Computed values

C2H20CuLi2N6O22P6 [P-1], (001) surface, ending in H (out of LiH) over HN (out of HNO), H (out of CH), N, C (out of CH), O (out of HNO), H, Li (out of LiH) and HN by r2SCAN+rVV10 => surface energy 0.32 J m⁻²